Simulation summary

hybrid DFT (HSE06) gives KCuNpS3 (space group Cmcm) a computed direct gap Eg^dir of 2.00 eV and a computed band-gap energy (incl. SOC) of 1.89 eV. DFT (r2SCAN) gives KWO3 (space group Pm-3m) a mass density of 7.45 g/cm^3, a formation energy with respect to competing phases of -8 meV per atom, a cohesive energy Ec of 5.80 eV/atom and a density of states at the Fermi energy of 0.20 per eV per atom. DFT (r2SCAN) gives CsBa3Ir6O19 (space group R3) a formation energy of -1.42 eV/atom. r2SCAN+rVV10 predicts that Sc18Sn4N17 (space group P4/mmm) has a mass density of 4.94 g/cm^3, a formation energy with respect to competing phases of 58 meV per atom, a cohesive energy Ec of 6.34 eV/atom and a density of states at the Fermi energy of 0.13 per eV per atom.